compound	symmetry	method	result
Cs2S2O7	C2/c	r2SCAN meta-GGA	volume 19 Å³/atom
Au2 Mg3 Pd1 Sc3	P-62m	r2SCAN meta-GGA	volume 20 Å³/atom
C2 Ga2 Mo3 V1	P3m1	r2SCAN + SOC	orbital contribution to the V magnetic moment with spins oriented along the c axis 0.003 μB; local orbital moment on V for spin quantisation along the a axis 0.005 μB
Ba3 C1 Cl4 O3	Pnma	r2SCAN meta-GGA	hole effective mass along the a axis 1.6 m_0
Cu1 In2 Zr1	P4/mmm	r2SCAN meta-GGA	average interband contribution to Im(ε) in the 800–2500 nm range 19
Cr1 Ir2	Pnma	r2SCAN meta-GGA	theoretical band gap including spin-orbit coupling 0.00 eV
Nd(NO3)(SO4)·3H2O	P21/m	r2SCAN+rVV10	b-axis hole effective mass 3.7 m_0; hole effective mass along a direction 17° from [10−1] 16 m_0; hole effective mass along a direction 4° from [101] 46 m_0
Cl5 Hg2 U1	I4/mmm	r2SCAN+rVV10	theoretical band gap including spin-orbit coupling 0.00 eV
Ce1 Pa3 Se8	R-3m	r2SCAN+rVV10	heat of formation -1.7 eV atom⁻¹
Ga3 La2 Si1	Pmm2	r2SCAN meta-GGA	interband imaginary permittivity ε″ at 3 eV 17; interband imaginary permittivity ε″ at 5 eV 8.8
Mn2 O24 P6 Ti3 V1	P1	r2SCAN+U	phosphorus 3p occupation number per atom 1.0; centroid of the occupied P 3p PDOS (E_VBM = 0) -7.67 eV; oxygen 2p occupation number per atom 5.0; centroid of the occupied O 2p PDOS (E_VBM = 0) -5.44 eV
EuHAsO4	P2/c	r2SCAN meta-GGA	saturation magnetisation μ_0M_s 0.94 T; spin polarization at the Fermi level 91 %